First-principles data

We ran rev-vdW-DF2 on MoNBr$_2$* → MoNBr* + Br* on the Mo/N-terminated β-Mo$_2$N(001) surface (remark: this method missed its lab check; the saddle has no imaginary mode on a rigid slab; an earlier saddle may be higher) and found that its activation barrier from the adsorbed reactant is 0.16 eV.